Computed values

## Os<sub>2</sub>ScY<sub>4</sub>Mg in R-3m
GGA-PBE results
formation energy from the elements: -0.06 eV per atom

## ZnV<sub>8</sub>Li<sub>3</sub>O<sub>16</sub> in P-4m2
PBE+U results
formation energy from the elements: -2.45 eV per atom

## HgMnK<sub>2</sub>F<sub>6</sub> in I4/mmm
PBE+U results
formation energy from the elements: -2.62 eV per atom

## Sn<sub>5</sub>Ge<sub>5</sub>Si<sub>6</sub> in Cm
WC results
remark: doubtful: it includes the strain energy of another functional's geometry
formation energy from the elements: 0.13 eV per atom

## In<sub>2</sub>Sc<sub>5</sub>N<sub>7</sub> in I4/mmm
PET-OMat-S (machine-learned potential) results
formation energy from the elements: -1.30 eV per atom

## Os<sub>4</sub>LaSb<sub>12</sub> in Im-3
MACE-MPA-0 (machine-learned potential) results
formation energy from the elements: -0.20 eV per atom

## YNa<sub>3</sub>Cl<sub>6</sub> in R-3
GGA-PBEsol results
formation energy from the elements: -2.05 eV per atom

## NbSn<sub>2</sub>VSe<sub>8</sub> in P2/m
LDA results
remark: doubtful: it includes the strain energy of another functional's geometry
formation energy from the elements: -0.51 eV per atom

## Ta2O5 in I4/mmm
LDA results
remark: doubtful: it includes the strain energy of another functional's geometry
formation energy from the elements: -2.98 eV per atom
measured: Ta2O5 (phase not stated): formation enthalpy -2100 kJ/mol (298 K)

## VZrSi<sub>2</sub> in Cmmm
PET-OMat-S (machine-learned potential) results
formation energy from the elements: -0.35 eV per atom

## AuLiS<sub>2</sub> in C2/c
GGA-PBE results
formation energy from the elements: -0.44 eV per atom

## CuCo<sub>3</sub>Te<sub>4</sub> in P2/m
MACE-MPA-0 (machine-learned potential) results
formation energy from the elements: -0.05 eV per atom

## VOS in Pmn2<sub>1</sub>
GGA-PBEsol results
formation energy from the elements: -1.54 eV per atom

## La2FeAlO6 in C2/m
GGA-PBEsol results
formation energy from the elements: -2.94 eV per atom

## SnGeTe<sub>4</sub> in Cmc2<sub>1</sub>
rev-vdW-DF2 results
formation energy from the elements: -0.06 eV per atom

## Al<sub>8</sub>Cu<sub>2</sub>PtRu in C222
PET-MAD-S 1.6 (machine-learned potential) results
formation energy from the elements: -0.40 eV per atom